Calculated properties

crystal & space group & system & functional & remark & density of states within about 0.2 eV of the Fermi energy [states/eV per atom] \\
\hline
TiPtS2Se2 & P-3m1 & under biaxial strain of +2% in the (0001) plane & r2SCAN+rVV10 & doubtful & 0.271 \\